Calculated properties

- zinc blende AlAs (space group F-43m, cubic): GLLB-SC electron effective mass m* 0.33 m₀; vs expt.: electron mass 0.71 m_e (low temperature)
- Al2ScGaO6 (space group R3, rhombohedral), -1.6% biaxial strain in the (11-20) plane: GGA-PBE electron effective mass m* 0.46 m₀